Relaxed structures from a DFT study of CH adsorbed on Al/Ni-terminated NiAl(110) precovered with 5.3 Al(CH3) per nm²

They can include metastable forms and reference structures, such as a clean host or a free molecule. Learned potentials proposed many of the starting structures, and made any amorphous part.

A slab (Al37C6H16Ni32), relaxed in rev-vdW-DF2 with the first 32 atoms held:
91
Lattice="9.9787 0 0 -3.3262 9.408 0 0 0 25" pbc="T T F"
Ni 0 0 6
Al 2.495 0 6
Ni 4.989 0 6
Al 7.484 0 6
Al -0.832 2.352 6
Ni 1.663 2.352 6
Al 4.158 2.352 6
Ni 6.652 2.352 6
Ni -1.663 4.704 6
Al 0.832 4.704 6
Ni 3.326 4.704 6
Al 5.821 4.704 6
Al -2.495 7.056 6
Ni 0 7.056 6
Al 2.495 7.056 6
Ni 4.989 7.056 6
Al 0.832 1.176 8.037
Ni 3.326 1.176 8.037
Al 5.821 1.176 8.037
Ni 8.316 1.176 8.037
Ni 0 3.528 8.037
Al 2.495 3.528 8.037
Ni 4.989 3.528 8.037
Al 7.484 3.528 8.037
Al -0.832 5.88 8.037
Ni 1.663 5.88 8.037
Al 4.158 5.88 8.037
Ni 6.653 5.88 8.037
Ni -1.663 8.232 8.037
Al 0.832 8.232 8.037
Ni 3.326 8.232 8.037
Al 5.821 8.232 8.037
Al 2.513 0.022 10.038
Ni 9.966 0.002 10.041
Ni 1.632 2.36 10.047
Al 0.832 4.712 10.021
Al -2.491 7.053 10.021
Ni 0.022 7.058 10.038
Al 7.494 0.007 10.119
Al 4.128 2.319 10.061
Al 9.111 2.341 10.063
Ni 6.642 2.377 10.117
Ni 3.359 4.71 10.095
Al 5.824 4.713 10.076
Ni 8.299 4.686 10.069
Al 2.523 7.059 10.064
Ni 4.977 7.058 10.102
Ni 1.695 9.391 10.062
Ni -0.073 3.604 11.98
Ni 1.69 5.843 11.993
Ni -1.637 8.238 11.957
Al 5.815 1.107 12.089
Al 0.789 1.197 12.06
Ni 4.802 3.333 12.126
Al 2.371 3.526 12.143
Ni 6.83 6.096 12.115
Al 0.863 8.211 12.088
Ni 3.248 1.127 12.224
Al 7.355 3.637 12.208
Al 4.292 5.785 12.194
Al -0.752 5.935 12.2
Ni 3.39 8.081 12.232
Al 5.874 8.302 12.158
Ni 8.293 1.327 12.26
C 5.823 4.713 13.108
Al -0.657 2.562 13.991
Al 2.378 6.853 13.989
Al -1.024 9.182 13.979
Al 7.42 0.037 14.054
Al 4.172 2.257 14.066
H 5.869 4.802 14.208
C -0.33 2.866 15.908
C 2.201 6.432 15.904
C -1.26 8.951 15.921
C 7.406 0.088 16.033
C 4.346 2.579 15.996
H 0.615 3.416 16.04
H 1.628 5.5 16.023
H -2.05 8.21 16.121
H 5.244 3.18 16.21
H -1.135 3.479 16.347
H 1.786 0.488 16.412
H 7.381 1.121 16.409
H 3.472 3.134 16.374
H 3.189 6.293 16.372
H -0.334 8.59 16.396
H 4.992 9.019 16.43
H -0.268 1.931 16.482
H 1.675 7.22 16.465
H 3.218 8.961 16.458
H 4.42 1.641 16.567

A slab (Al37C6H16Ni32), relaxed in rev-vdW-DF2 with the first 32 atoms held:
91
Lattice="9.9787 0 0 -3.3262 9.408 0 0 0 25" pbc="T T F"
Ni 0 0 6
Al 2.495 0 6
Ni 4.989 0 6
Al 7.484 0 6
Al -0.832 2.352 6
Ni 1.663 2.352 6
Al 4.158 2.352 6
Ni 6.652 2.352 6
Ni -1.663 4.704 6
Al 0.832 4.704 6
Ni 3.326 4.704 6
Al 5.821 4.704 6
Al -2.495 7.056 6
Ni 0 7.056 6
Al 2.495 7.056 6
Ni 4.989 7.056 6
Al 0.832 1.176 8.037
Ni 3.326 1.176 8.037
Al 5.821 1.176 8.037
Ni 8.316 1.176 8.037
Ni 0 3.528 8.037
Al 2.495 3.528 8.037
Ni 4.989 3.528 8.037
Al 7.484 3.528 8.037
Al -0.832 5.88 8.037
Ni 1.663 5.88 8.037
Al 4.158 5.88 8.037
Ni 6.653 5.88 8.037
Ni -1.663 8.232 8.037
Al 0.832 8.232 8.037
Ni 3.326 8.232 8.037
Al 5.821 8.232 8.037
Al 2.513 0.022 10.038
Ni 9.966 0.001 10.04
Ni 1.632 2.361 10.046
Al 0.831 4.712 10.022
Al -2.492 7.053 10.021
Ni 0.021 7.059 10.039
Al 7.494 0.007 10.119
Al 4.128 2.318 10.061
Al 9.11 2.341 10.063
Ni 6.642 2.378 10.117
Ni 3.359 4.71 10.096
Al 5.824 4.713 10.077
Ni 8.299 4.686 10.069
Al 2.523 7.059 10.064
Ni 4.976 7.058 10.102
Ni 1.695 9.391 10.061
Ni -0.074 3.604 11.98
Ni 1.69 5.843 11.995
Ni -1.638 8.238 11.956
Al 5.815 1.108 12.087
Al 0.789 1.197 12.056
Ni 4.801 3.333 12.125
Al 2.371 3.526 12.144
Ni 6.829 6.096 12.116
Al 0.861 8.212 12.089
Ni 3.247 1.127 12.226
Al 7.355 3.637 12.21
Al 4.292 5.785 12.194
Al -0.752 5.935 12.201
Ni 3.389 8.081 12.231
Al 5.873 8.302 12.159
Ni 8.293 1.327 12.261
C 5.822 4.713 13.109
Al -0.65 2.558 13.992
Al 2.379 6.854 13.989
Al -1.033 9.185 13.979
Al 7.414 0.04 14.053
Al 4.175 2.257 14.066
H 5.868 4.801 14.209
C -0.299 2.843 15.907
C 2.203 6.441 15.906
C -1.294 8.946 15.917
C 7.372 0.09 16.033
C 4.357 2.587 15.995
H 0.646 3.396 16.031
H 1.638 5.505 16.03
H -2.191 8.333 16.1
H 5.308 3.101 16.21
H 1.907 0.499 16.438
H 7.441 1.119 16.414
H 3.538 3.234 16.351
H -1.099 3.446 16.367
H 3.191 6.314 16.377
H -0.437 8.425 16.372
H 4.896 8.93 16.448
H 3.126 9.05 16.434
H -0.222 1.9 16.468
H 1.669 7.229 16.461
H 4.331 1.656 16.581

A slab (Al37C6H16Ni32), relaxed in rev-vdW-DF2 with the first 32 atoms held:
91
Lattice="9.9787 0 0 -3.3262 9.408 0 0 0 25" pbc="T T F"
Ni 0 0 6
Al 2.495 0 6
Ni 4.989 0 6
Al 7.484 0 6
Al -0.832 2.352 6
Ni 1.663 2.352 6
Al 4.158 2.352 6
Ni 6.652 2.352 6
Ni -1.663 4.704 6
Al 0.832 4.704 6
Ni 3.326 4.704 6
Al 5.821 4.704 6
Al -2.495 7.056 6
Ni 0 7.056 6
Al 2.495 7.056 6
Ni 4.989 7.056 6
Al 0.832 1.176 8.037
Ni 3.326 1.176 8.037
Al 5.821 1.176 8.037
Ni 8.316 1.176 8.037
Ni 0 3.528 8.037
Al 2.495 3.528 8.037
Ni 4.989 3.528 8.037
Al 7.484 3.528 8.037
Al -0.832 5.88 8.037
Ni 1.663 5.88 8.037
Al 4.158 5.88 8.037
Ni 6.653 5.88 8.037
Ni -1.663 8.232 8.037
Al 0.832 8.232 8.037
Ni 3.326 8.232 8.037
Al 5.821 8.232 8.037
Al 2.507 0.03 10.044
Ni 9.966 0.021 10.035
Ni 1.624 2.365 10.049
Al 9.121 2.362 10.014
Al -2.497 7.065 10.021
Ni 0.015 7.068 10.037
Al 4.128 2.311 10.05
Ni 6.637 2.379 10.092
Al 0.847 4.734 10.071
Ni 3.36 4.717 10.115
Al 5.83 4.714 10.088
Ni 8.308 4.698 10.058
Al 2.51 7.033 10.116
Ni 4.965 7.043 10.105
Ni 1.684 9.371 10.053
Al 4.153 9.393 10.076
Ni 8.278 1.273 12.007
Ni -0.117 3.559 11.981
Ni -1.653 8.278 11.963
Al 5.805 1.1 12.089
Al 0.736 1.242 12.146
Ni 4.867 3.32 12.092
Al 2.441 3.474 12.064
Al -0.802 5.957 12.124
Ni 6.804 6.073 12.105
Al 0.873 8.195 12.081
Al 5.9 8.291 12.124
Ni 3.242 1.109 12.24
Al 4.283 5.79 12.238
Ni 3.452 8.177 12.235
Al 7.405 3.593 12.251
Ni 1.705 5.796 12.266
C 5.838 4.689 13.118
Al 7.614 0.182 13.98
Al 4.127 2.334 14.046
Al 0.735 4.454 13.979
Al -0.961 9.145 13.994
Al 2.467 7.081 14.084
H 5.898 4.763 14.219
C 7.936 0.468 15.902
C 0.482 4.082 15.895
C -1.209 8.897 15.931
H 8.658 1.289 16.035
C 4.336 2.733 15.96
H 0.134 3.045 16.025
C 2.351 7.149 16.058
H -1.712 7.937 16.129
H 4.016 3.768 16.161
H 1.489 0.292 16.347
H 5.392 2.65 16.262
H -0.286 4.746 16.325
H 7.017 0.74 16.444
H 1.42 6.694 16.427
H 2.399 8.18 16.436
H 5.024 8.973 16.378
H 1.405 4.21 16.479
H 3.194 6.596 16.506
H -0.252 8.9 16.475
H 3.742 2.064 16.601

A slab (Al37C5H15Ni32), relaxed in rev-vdW-DF2 with the first 32 atoms held:
89
Lattice="9.9787 0 0 -3.3262 9.408 0 0 0 25" pbc="T T F"
Ni 0 0 6
Al 2.495 0 6
Ni 4.989 0 6
Al 7.484 0 6
Al -0.832 2.352 6
Ni 1.663 2.352 6
Al 4.158 2.352 6
Ni 6.652 2.352 6
Ni -1.663 4.704 6
Al 0.832 4.704 6
Ni 3.326 4.704 6
Al 5.821 4.704 6
Al -2.495 7.056 6
Ni 0 7.056 6
Al 2.495 7.056 6
Ni 4.989 7.056 6
Al 0.832 1.176 8.037
Ni 3.326 1.176 8.037
Al 5.821 1.176 8.037
Ni 8.316 1.176 8.037
Ni 0 3.528 8.037
Al 2.495 3.528 8.037
Ni 4.989 3.528 8.037
Al 7.484 3.528 8.037
Al -0.832 5.88 8.037
Ni 1.663 5.88 8.037
Al 4.158 5.88 8.037
Ni 6.653 5.88 8.037
Ni -1.663 8.232 8.037
Al 0.832 8.232 8.037
Ni 3.326 8.232 8.037
Al 5.821 8.232 8.037
Al 0.823 4.712 10.02
Ni 3.32 4.7 10.048
Al 5.819 4.707 10.044
Ni 8.316 4.694 10.045
Al -2.49 7.053 10.036
Al 2.512 0.023 10.066
Ni 5.007 0 10.067
Al 4.132 2.331 10.068
Ni 6.635 2.338 10.066
Al 9.117 2.332 10.072
Ni 1.647 2.358 10.062
Ni 0.011 7.071 10.052
Al 2.519 7.073 10.073
Ni 4.988 7.074 10.085
Ni -3.326 9.406 10.063
Al 4.17 9.407 10.124
Ni 4.955 3.52 12.003
Ni -0.044 3.592 11.985
Ni 1.635 5.864 11.983
Ni 6.682 5.893 11.964
Ni -1.647 8.208 11.997
Al 0.83 1.185 12.069
Al 5.832 1.156 12.091
Al 2.42 3.571 12.143
Al 7.41 3.568 12.139
Al 4.215 5.812 12.132
Al 0.845 8.235 12.093
Ni 3.304 1.209 12.249
Al -0.832 5.903 12.196
Al 5.889 8.217 12.17
Ni 8.345 1.239 12.26
Ni 3.374 8.125 12.255
Al -0.646 2.54 13.986
Al 4.287 2.485 13.999
Al 2.357 6.844 13.983
Al -0.955 9.26 13.984
Al 7.434 0.03 14.079
C 4.413 2.731 15.946
C -0.351 2.864 15.904
C 2.192 6.413 15.896
C -1.161 9.078 15.934
H 0.566 3.457 16.042
H 1.63 5.474 16.015
C 7.391 0.092 16.055
H 5.221 3.436 16.196
H -1.967 8.366 16.17
H 3.471 3.144 16.344
H -1.187 3.438 16.335
H 1.925 0.635 16.407
H 7.373 1.127 16.426
H 3.183 6.282 16.36
H -0.236 8.702 16.398
H 4.61 1.782 16.47
H -0.249 1.932 16.479
H 1.658 7.194 16.459
H 3.189 8.977 16.464
H 4.964 9.012 16.469
